compound  system  theory  remark  result
CH3C(C)C(CH)CH3 adsorbed on the Ru(0001) surface  -  optB88-vdW//rev-vdW-DF2  the same calculation in rev-vdW-DF2 missed its lab check  E_f (vs. CH4(g), H2(g)) 3.98 eV
AlN(0001), with NH2 on three in four of the top Al atoms and NH3 on the rest  reaction N-H* + MoOCl4 → N-MoOCl3* + HCl, 1.00 nm² cell  r2SCAN+rVV10  this method missed its lab check on barriers; other bonds change too; the polar slab has an unscreened field  transition-state level, with the zero of energy at the separated reactants -0.09 eV
gaseous RhCp(C4H6)  name: (butadiene)(cyclopentadienyl)rhodium  ωB97M-V//ωB97X-D3(BJ)  not checked against measurements; the ion is at best metastable  adiabatic electron affinity (EA_a) -0.22 eV; VDE of the anion 0.63 eV
SiOCH model surface of methylated a-SiO2 (2.8 Si-CH3/nm², 1.4 OH/nm²)  reaction O-[C3H9Si]* + Ru(dmpd)2 → O-Ru(dmpd)* + [C3H9Si]dmpd (Ru(dmpd)2 = bis(2,4-dimethylpentadienyl)ruthenium) at a full inhibitor layer of (dimethylamino)trimethylsilane (bound by SiMe3(NMe2) + H* → SiC3H9* + C2H7N; 0.7 per nm²), 1.45 nm² cell, gas at 10 Pa  transition-state theory on HSE06-D3(BJ)//r2SCAN+rVV10  not checked against measurements; from a constrained structure, not a true saddle; one patch of a glass that a learned potential made; the final products' energy is unknown; the slab may have a lower form; with estimated vibrations  log10(r_net / s⁻¹) per site at 150 °C, competing reactions neglected -29.4; log10(r_net / s⁻¹) per site at 250 °C, competing reactions neglected -24.0; log10(r_net / s⁻¹) per site at 350 °C, competing reactions neglected -20.3
NH2/NH-terminated β-Si3N4(0001) (6.0 NH2 nm⁻², 6.0 NH nm⁻²)  band of the umbrella of CH3 bonded to Si (2 modes per cell) at the reacting site after the step N-H* + SiMe3(NMe2) → N-SiMe2(NMe2)* + CH4, 1.5 nm² cell  PBEsol  not checked against measurements; the product may have lower forms; rough, from few k-points  IR intensity per cell summed over both in-plane directions 130 km/mol
monoclinic gallia  Hf incorporated on the Ga sublattice, octahedral Ga site, charge +1, no free-carrier scattering, averaged over directions  HSE06 (partly with r2SCAN force constants) + T-matrix and Boltzmann transport  the same calculation in r2SCAN missed its lab check on dopants that give free carriers; the defect's scattering is probably a little low  defect concentration at which κ_latt(300 K) is 10% below its defect-free value 4e+19 cm^-3; defect concentration at which κ_latt(300 K) is 50% below its defect-free value 9.1e+20 cm^-3
the reaction cyclo[CCH2CHCHCHCHCHCH]* → cyclo[CCH2CCHCHCHCHCH]* + H* on Si-terminated PtSi(011) (axes b < a < c)  -  harmonic transition-state theory on rev-vdW-DF2  this method missed its lab check on barriers  lg(k_fwd/s⁻¹) at 200 °C -1.9; lg(k_fwd/s⁻¹) at 300 °C 0.7; lg(k_fwd/s⁻¹) at 400 °C 2.6; log10 of the reverse rate constant in s⁻¹ at 300 °C, per site at unit coverages 2.6
gaseous Pt(OAc)2  name: bis(acetato)platinum  ωB97X-D3(BJ)  -  Pt Hirshfeld charge 0.35 e; Hirshfeld charge on each acetato ligand -0.17 e
anatase TiO2 with 2 B for Ti and 1 O vacancy in 12 formula units  lowest arrangement found, stress-free, space group P1, the ideal anatase cell's axes a ≤ b  PBEsol on r2SCAN+rVV10 geometries  not checked against measurements  a-axis Born effective charge averaged over the O atoms -2.87 e; average Z*_bb(O) -2.81 e; average dynamical effective charge of oxygen in the c direction -2.56 e
the reaction Co(CO)2(NO)* → Co(CO)(NO)* + CO* on Co/Si-terminated CoSi(100)  -  optB88-vdW//rev-vdW-DF2  this method puts whole depositions too far uphill  surface reaction energy ΔE, each adsorbate in its own cell -0.52 eV
amorphous In-Ga oxide (In:Ga = 1:1)  Ga atom (bonded to 4 O; 3.83 Å from the defect) at an O vacancy holding one H (charge -1; as H on metal; the missing O was bonded to 4 In; nearest metals In at 2.1 Å, In at 2.3 Å, In at 2.3 Å, In at 2.6 Å and Ga at 3.1 Å)  r²SCAN  not checked against measurements; a learned potential made the glass; it may ionize in a larger cell; metals trap two of the electrons, and in HSE06 such forms are almost never as stable as charge +1; without the cell's charged background, about 0.2 eV higher per unit of positive charge; with the core hole its sign may differ  Ga 1s XPS binding energy shift (initial-state approximation) referenced to the mean of all Ga sites in the defect-free film -0.40 eV; Ga 1s binding energy shift in the initial-state approximation, relative to the same atom without the defect -0.07 eV
PH3/C54-TiSi2(001), clean surface  coverage 0.64 per nm², intact  r2SCAN+rVV10  the thin slab distorts; the surface is metastable, as it has a lower form; at best metastable, as a reacted form is lower in r2SCAN+rVV10  surface distortion energy 0.01 eV; adsorbate preparation energy 0.03 eV; interaction energy of the deformed adsorbate and surface -1.17 eV; dispersion component of the adsorption energy from the nonlocal correlation functional -0.18 eV; adsorption-induced change in zero-point energy 0.07 eV; harmonic wavenumber of the highest-frequency adsorbate mode 2417 cm⁻¹